DFT results

unsupported 4-cation-layer (111) slab cleaved from ferroelectric o-HfO2 (Pca21), polar c axis, 45 Å² surface cell with 4 H2O adsorbed per face and 1 H⁺ moved from the P+ face to the P− face by PBEsol on r2SCAN+rVV10 geometries (remark: not checked against measurements; some molecules are loosely bound and turn easily; sensitive to the arrangement of H) → vacuum level at the polarization's positive face minus that at its negative face 0.80 eV
unsupported 2-cation-layer (001) slab cleaved from ferroelectric o-ZrO2 (Pca21), polar c axis, coverage of 2 H2O per 27 Å² on each face by r2SCAN on r2SCAN+rVV10 geometries (remark: not checked against measurements; it may have no barrier to the lower form; sensitive to the arrangement of H; only metastable) → vacuum level at the polarization's positive face minus that at its negative face -0.26 eV